Calculated properties

r2SCAN+rVV10 run on Co₂Te (Cmcm, #63) finished: first-neighbor distance r(Co–Co) = 2.33 Å, Co–Te nearest-neighbor distance = 2.55 Å
r2SCAN+U+rVV10 run on Cs2CdMnCl6 (Fm-3m) finished: mean local plus induced spin moment per Mn atom = 5 μB
r2SCAN+rVV10 run on Rb₃Sr₂USe₆ (C2/m, #12) finished: net magnetization = 0.00 Bohr magnetons per atom
r2SCAN+rVV10 run on Ag2TaBr8 (P2/m) finished: L* value = 55, redness (a*) = 1, CIELAB b* (+ yellow, − blue) = 8, CIELAB chroma C* = 8
r2SCAN run on RbScAs₂O₇ (P2₁/c, #14) finished: theoretical E_gap = 4.63 eV
r2SCAN run on Y₂AgIn₂ (C2/m, #12) finished: plasma frequency ω_p = 2.79 eV, rms band velocity at the Fermi level = 3.79 ×10⁵ m/s, resistivity–mean free path product (ρλ) = 25.9 ×10⁻¹⁶ Ω m², lowest free-carrier plasma energy = 2.12 eV, ω_p,max = 3.28 eV, product of resistivity and electron mean free path along the most favourable axis = 19.4 ×10⁻¹⁶ Ω m²
r2SCAN run on MoNi₁₂In₃ (P4/mmm, #123) finished: resistivity–mean free path product along the worst axis = 68.3 ×10⁻¹⁶ Ω m², charge-current spin polarization P_j = 19 %
r2SCAN+rVV10 run on Na₂TlBiBr₆ (R3, #146) finished: cell volume per atom = 32.9 A^3/atom
r2SCAN run on Sc6MgAl5 (Cmmm) (remark: metallic, and in good metals electrons carry most of the heat) finished: K/G = 1.60, longitudinal sound velocity = 6.84 km/s, speed of sound (transverse waves) = 4.00 km/s, average elastic wave velocity v_m = 4.43 km/s, Θ_D = 489 K, minimum lattice thermal conductivity κ_min = 1.1 W m-1 K-1
r2SCAN run on Fe₃Zn (Pm3̄m, #221) finished: first-neighbor distance r(Fe–Fe) = 2.58 Å, Fe–Zn nearest-neighbor distance = 2.58 Å
r2SCAN+U+rVV10 run on Ti₃SeCl₇ (P3, #143) finished: theoretical E_gap = 1.52 eV
r2SCAN+rVV10 run on ZrWMoO8 (P3m1) finished: hydrostatic pressure coefficient of the energy gap = -38.4 meV/GPa, theoretical bandgap volume deformation potential α_V = 0.15 eV, theoretical slope of the minimum direct gap vs. ln(V/V_0) = 0.11 eV, bulk modulus = 4.0 GPa